Calculated properties

According to HSE06 ΔSCF, an O atom (bonded to 2 Si at 1.64 Å with an angle of 136°; 4.6 Å from the defect's centre; 4.1 Å into the amorphous SiO2 from the other interface) at an O vacancy (charge 0; 6.2 Å into the amorphous SiO2 from the interface) in a stack of monoclinic HfO2(001) on amorphous SiO2 (remark: atoms' shifts narrowly missed their lab check; one small model of the interface; includes this model's interface dipole) has an EB(O 1s) − mean EB(O 1s, interior of defect-free monoclinic HfO₂) of 1.76 eV.
At the HSE level, O on C's site with added H near the interface of nitrided SiO2 on the polar faces of 4H-SiC (0.9 Å into the 4H-SiC from interface 1, the Si face, (0001), of 4H-SiC against nitrided SiO2) (remark: one site in one model; not checked against measurements) shows a passivation reaction energy Er w.r.t. H₂ molecules, with the Fermi energy at the centre of the 4H-SiC band gap (negative values exothermic) of -0.24 eV.
According to r2SCAN+rVV10, one Kr atom in a-LaAlO₃ (at one cell's bottleneck, in a ring of 2 Al, 2 La and 4 O atoms, centred 2.11 Å from the nearest atom of the undisturbed glass, closest contact Kr to O 2.54 Å) (remark: a learned potential made the glass; bonds of the glass change; a lower path may be missing) has a jump distance of 2.9 Å, a maximum host-atom displacement between the endpoints of the migration step of 0.9 Å, a ΔE‡ for that one hop from the shallower to the deeper site (coarser settings) of 0.34 eV and a saddle-point energy of that single hop relative to its lower-energy endpoint (lower-precision settings) of 2.52 eV.
According to optB88-vdW//rev-vdW-DF2, chd* → cyclo[CH₂CHCHCHCHCH]* + H* on Ir(111) at an Cl precoverage of 6.8 nm⁻² (1.03 nm² cell, chd: 1,3-cyclohexadiene) (remark: the same calculation in rev-vdW-DF2 missed its lab check on clean surfaces' barriers; the barrier may be too high, as the path starts above the reactants' lowest state; the layer rearranges into a higher form than its reference, and a lower one may exist) has an activation energy (Ea) relative to the adsorbed reactant state of 0.73 eV and a transition-state energy relative to that on the clean surface, both referenced to the gas phase of 1.32 eV.
According to HSE06 (partly with r2SCAN force constants) + T-matrix and Boltzmann transport, the point defect Fe_B in BN (boron nitride) (F-43m, No. 216) (charge -2, 3 unpaired electrons, no free-carrier scattering, 1e20 defects/cm³) (remark: the same calculation in r2SCAN missed its lab check on dopants that give free carriers; the defect's scattering is probably a little low; leaves out scattering by the defect's spin or reorientation; from a small supercell, whose images affect the defect strongly) has a phonon thermal conductivity degradation (T = 300 K) of 62 % and a 300 K thermal resistivity rise due to defects of 1.8 m K/kW.
At the HSE level, the (V_Se–N_Se) defect complex in ZnSe (zinc selenide) (in its lowest form at each charge) (remark: not checked against measurements) shows a change in charged-state formation energy at EF = VBM, q = -1, hydrostatic ΔV/V = -1.5% of -319 meV, a change in charged-state formation energy at EF = VBM, q = -1, hydrostatic ΔV/V = +1.5% of 293 meV, a formation energy shift for q = -1 at EF = EV under -2% in-plane biaxial strain on (001), energetically preferred orientation of -465 meV, a formation energy shift for q = -1 at EF = EV under +2% in-plane biaxial strain on (001), energetically preferred orientation of 162 meV, a strain-induced shift in formation energy for the lowest-energy defect orientation, uniaxial stress along [110], -1% strain, q = -1, EF = E_VBM of -170 meV and a strain-induced shift in formation energy for the lowest-energy defect orientation, uniaxial stress along [110], +1% strain, q = -1, EF = E_VBM of 7 meV.
At the rev-vdW-DF2 level, Ru(acac)3* on Ru(0001) with 23.9 B* per nm² (1.59 nm² cell, acac: acetylacetonate) (remark: this method missed its lab check on clean surfaces; the search may have missed a lower arrangement of the layer) shows an adsorbate binding energy (negative = attractive) of -1.92 eV and an adsorption energy difference from the bare surface (positive if weaker) of 1.23 eV.
At the HSE level, polar orthorhombic (Pca21) HfO₂ with Ba on 3.12% of the cation sites and Mo on 3.12% of the cation sites (stress-free, one quasi-random Hf30BaMoO64 cell, single domain, axis 1 the long one and 3 along the polarization as counted from fluorite) (remark: not checked against measurements) shows a 31 component of the piezoelectric stress tensor e of -5.10 C/m2, a 32 component of the piezoelectric stress tensor e of -2.58 C/m2, a 15 component of the piezoelectric stress tensor e of -0.70 C/m2 and a 24 component of the piezoelectric stress tensor e of 0.49 C/m2.
According to GGA-PBEsol, layered hexagonal (held flat) AlN with Sr on 4.17% of the cation sites and Hf on 4.17% of the cation sites (stress-free, one quasi-random Al44Sr2Hf2N48 cell) (remark: not checked against measurements) has an a-axis lattice parameter of 3.357 Å and a c lattice parameter of 4.239 Å.
According to PBEsol on r2SCAN+rVV10 geometries, a wurtzite ZnO (0001) slab model (space group P63mc, 6 cation layers, no substrate) (2×2 cell, with 3 × (NH2⁻ added on the positive face and H⁺ added on the negative face) per 36 Å² cell) (remark: not checked against measurements; the relaxation didn't fully converge; unsure, as the film's gap is nearly or fully closed in r2SCAN+rVV10; sensitive to the arrangement of H) has an electron potential energy in vacuum outside the positive polar surface minus that outside the negative one of 2.35 eV.
According to PBE0-D3(BJ)/SMD//B3LYP-D4, Si–Si backbond rupture by NH₂O⁻ in an aqueous medium at a Si(100) site modeled as SiF₂-Si on an edge of a Si10 cage with H termination (3 further explicit waters, etchant at 1 mol/L, associative path) (remark: this method missed its lab check; no saddle was found, so a constrained structure stands in for it) has a ΔG_TS1 relative to the sum of the isolated reactants (Si–O bond making, T = 25 °C) of 34.4 kJ mol⁻¹ and a Gibbs energy of the fourth transition state relative to the separated reactants (Si-Si breaks, 25 °C) of -23.2 kJ/mol.
At the harmonic transition-state theory on optB88-vdW//rev-vdW-DF2 level, the TiSi(210) surface reaction SiBr₂I₂* → SiBr₂I* + I* (Si-terminated slab, cell edges b < c < a) (remark: the same calculation in rev-vdW-DF2 missed its lab check on barriers; it probably has a faster way to split; no saddle, as the path falls straight to the products; further bonds break past the saddle) shows a 300 °C reverse rate constant per site at unit coverages, log10(k/s⁻¹) of 4.8 and a log10 of the reaction probability per incident gas molecule at 300 °C of 0.0.
According to LAK on r2SCAN geometries, an O atom (bonded to 4 In; 2.59 Å from the defect) at an O vacancy holding two H (charge 0; as two H on metals; the missing O was bonded to 3 In and 1 Zn; nearest metals In at 2.1 Å, In at 2.1 Å, Zn at 2.3 Å, In at 2.5 Å and Zn at 2.9 Å) in amorphous In-Ga-Zn oxide (In:Ga:Zn = 3:1:1) (remark: such values missed their lab check; a learned potential made the glass) has a ¹⁷O quadrupolar coupling constant C_Q of 2.02 MHz.
According to DD-r2SCAN, Sn on Ga's site next to a vacancy of O in beta-Ga2O3 (C2/m) (on the Ga site with 4 O neighbours at a mean 1.84 Å and the O site with 3 Ga neighbours at a mean 1.91 Å, net spin 1 μB at charge +2 and 0 μB at charge +1, in a metastable form at charge +2) (remark: one charge is never the lowest (negative U); the pair isn't bound at some charges) has a ΔQ (+2/+1) of 3.35 amu^½ Å and a ΔR_max between charge states +2 and +1 of 0.24 Å.
At the transition-state theory with Eckart tunneling on ωB97M-V//ωB97X-D3(BJ) level, the ligand-exchange pathway from SiH₃F + BH₃ to SiH₄ + BH₂F in the gas phase (remark: not checked against measurements) shows a log10 of the per-collision reaction probability at 100 °C in the high-pressure limit of -10.5, a log10 of the per-collision reaction probability at 200 °C in the high-pressure limit of -9.1, a log10 of the per-collision reaction probability at 300 °C in the high-pressure limit of -8.1 and a log10 of the per-collision reaction probability at 400 °C in the high-pressure limit of -7.4.
According to HSE06 ΔSCF on r2SCAN+rVV10 geometries, a C atom (in C2H5O; bonded to 2 H, O and C) of reacted Si(OEt)4 (split into C6H15O3Si (on Hf and O) and C2H5O (on Hf)) on surface-fluorinated monoclinic HfO₂(001) bearing 7.6 bridging fluorine atoms per square nanometer (coverage 0.95 per nm²) (remark: its lab check passed, but had no case like this; one of several forms of this termination; the surface is metastable, as it has a lower form; other products may be lower) has a BE(C 1s) relative to E_vac of the surface prior to adsorption (single-line experimental calibration) of 291.53 eV.
According to PBE0-D3(BJ)/SMD//B3LYP-D4 with 12 explicit outer waters, the aqueous half-reaction [WO₂Cl₂(H₂O)₂] + e⁻ ⇌ [WOCl₂(OH)₂(H₂O)]⁻ (remark: the method's mean absolute error on like measurements is 0.19 V) has a standard reduction potential E° versus the standard hydrogen electrode of -0.05 V.
At the DD-PBE0 on HSE06 geometries level, the point defect Cr_Ga in GaAs (gallium arsenide) (charge 0, spin 3/2, about C3v symmetry, nucleus: Ga with 4 As at 2.44 to 2.46 Å, 3.97 Å from the atom with the most spin, mean of 3 alike) shows a site spin magnetisation (Voronoi-cell integration) of 0.005 electrons.
At the r2SCAN+rVV10//rev-vdW-DF2 level, Ni(tmeda)Cl₂* + AlCl₂* -> Ni(tmeda)Cl* + AlCl₃* on the Al-terminated (10-11) surface of Ni₂Al₃ (tmeda: tetramethylethylenediamine) (remark: the same calculation in rev-vdW-DF2 missed its lab check) shows a reaction barrier referenced to the separately adsorbed reactants of 0.28 eV.
According to HSE, the (Hf_Al–Ga_Al) defect complex in theta-alumina (charge 0, spin 1/2, on the Al site with 4 O at a mean 1.77 Å and the Al site with 6 O at a mean 1.93 Å, about C1 symmetry, nucleus: Al with 6 O at 1.79 to 2.01 Å, 3.06 Å from the atom with the most spin) (remark: this charge is never the stable one; the isotropic part lacks core polarization) has a smallest-magnitude principal value of the ²⁷Al hyperfine tensor of 61.3 MHz, an intermediate-magnitude principal component of A(²⁷Al) of 61.5 MHz and a principal ²⁷Al hyperfine coupling of largest magnitude of 68.4 MHz.
At the r2SCAN-D4//ωB97X-D3(BJ) level, the gas-phase reaction Sn(CH₃)₄ + CH₃SH → Sn(CH₃S)(CH₃)₃ + CH₄ (remark: the same calculation in ωB97M-V missed its lab check on activation energies) shows an activation enthalpy at 298 K relative to the separated reactants on the singlet surface of 131.6 kJ mol⁻¹.
At the rev-vdW-DF2 level, CH3CCH2 adsorbed on Ni/Si-terminated NiSi(010) (axes b < a < c) (remark: this method missed its lab check) shows a formation energy relative to CH₄(g) and H₂(g) of 1.88 eV.
At the r2SCAN on HSE06 geometries level, the point defect Moᵢ in GaN (gallium nitride) (charge +3, spin 3/2, about Cs symmetry, nucleus: Ga with 4 N at 1.93 to 2.00 Å, 3.68 Å from the atom with the most spin, mean of 2 alike) shows a ⁶⁹Ga nuclear quadrupole coupling eQV_zz/h of 15.0 MHz and a site spin magnetisation (Voronoi-cell integration) of 0.010 electrons.
At the level of a mean-field microkinetic model on r2SCAN+rVV10//rev-vdW-DF2 (worse than guessing on published processes), thermal ALD of Co on Co(0001) from Co(CH2CHCH2)(CO)3, then O2 (doses: 10 Pa for 2 s then 100 Pa for 10 s, with 5 s purges) (remark: this model missed its lab check; the growth of metal is probably false, as such processes give oxides; the model has no sink for the precursor's carbon, so any that stays limits growth; saturation is unsure, as dense layers rebuild the surface; unlimited, CVD-like growth from an endless supply of gas, with solid C favoured; the precursor alone deposits more if its residues can form a compound) shows a net per-cycle Co growth at 300 °C of 16 atoms/nm² and a net per-cycle Co growth at 400 °C of 28 atoms/nm².
At the r²SCAN level, the point defect Pt_Y in trigonal yttrium oxyfluoride (remark: the spin is unsure) shows an on-site magnetic moment of Pt in the 0 charge state, integrated over the PAW sphere of 0.51 Bohr magnetons.
According to r2SCAN on HSE06 geometries, the (Sr_Hf–N_O) defect complex in HfZrO₄ (HZO) (Pc, No. 7) (polar orthorhombic phase, Hf and Zr in alternate (001) planes, charge +2, spin 1/2, on the O site with 2 Hf and 1 Zr at a mean 2.11 Å, about C1 symmetry, nucleus: Zr with 7 O at 2.05 to 2.44 Å, 3.3 Å from the atom with the most spin) (remark: the isotropic part lacks core polarization; in a test radical the isotropic part was over 25% off the all-electron value) has a Zr-91 spin-dipolar hyperfine constant A_dip (A∥ = A_iso + 2A_dip) of -2.15 MHz.
According to r²SCAN, an In atom (bonded to 5 O at 2.06 to 2.18 Å) in a-In-Ga-O (cation ratio In:Ga = 1:1) (defect-free, quenched sample 6) (remark: such values missed their lab check, which had only other elements; a learned potential made the glass) has a nuclear quadrupole interaction constant C_Q(¹¹⁵In) of 422 MHz and a η (EFG) of 0.16.
At the HISS level, Si on Ga's site with added H near the interface of Al2O3 on GaN(0001) (0.9 Å into the GaN from interface 1, the Ga face, (0001), of GaN against Al2O3) (remark: one site in one model; one charge is only metastable; the passivant doesn't stay bonded at the defect; the same calculation in HSE06 missed its lab check) shows an E(+2/+1) − EV, with EV of GaN of 4.78 eV.
At the harmonic transition-state theory on rev-vdW-DF2 level, the reaction Al(iPr-amd)(CH3)2* → Al(CH3)2* + iPr-amd* on Al/Cu-terminated η2-CuAl(001) (axes b < c < a) (iPr-amd: N,N'-diisopropylacetamidinate) (remark: this method missed its lab check on barriers) shows a decadic logarithm of the forward rate coefficient in s⁻¹ at 200 °C of 12.7, a decadic logarithm of the forward rate coefficient in s⁻¹ at 300 °C of 13.0, a decadic logarithm of the forward rate coefficient in s⁻¹ at 400 °C of 13.1, a 300 °C reverse rate constant per site at unit coverages, log10(k/s⁻¹) of 7.0 and a log10 of the reaction probability per incident gas molecule at 300 °C of 0.0.
According to r2SCAN on r2SCAN+rVV10 geometries, a B atom (in BCl2; bonded to 2 Cl, and to F of the surface) of reacted BCl3 (split into BCl2F (with F from the slab, with no bond to the surface) and Cl (on Al)) on AlN(10-10), with one F on each top Al and one H on each top N (coverage 1.08 per nm²) (remark: other products may be lower) has a Bader charge on B in the ground state of 2.21 e, a QTAIM charge of B in the presence of the core hole, including the hole's charge of 1.23 e and an adsorbate's uptake of Bader electrons in response to core ionisation (overstates the charge transfer) of 0.34.
At the rev-vdW-DF2 level, the H-transfer step from adsorbed CH₃CHC to the Rh(100) surface, CH₃CHC* → CH₂CHC* + H* shows a carbon-hydrogen distance in the activated complex (bond being broken) of 1.42 Å, an abs(ν_imag) at the TS, rigid slab of 678 cm⁻¹, a net Bader charge on the adsorbate in the activated complex of -0.33 e and a ZPVE correction to the forward barrier height of -0.14 eV.
At the PBEsol ΔSCF on r2SCAN+rVV10 geometries level, an N atom (bonded to 2 C and Ti; one of 3 alike) of intact adsorbed Ti(NMe2)4 on Si(100)-(2×1), with one F on each dimer atom (coverage 0.85 per nm²) (remark: not checked against measurements; partly dissociated, with a bond stretched by over 18%; at best metastable, as a reacted form is lower) shows a N 1s core-level shift with respect to N bound to 2 C and Ti in gaseous Ti(NMe2)4 of 1.12 eV.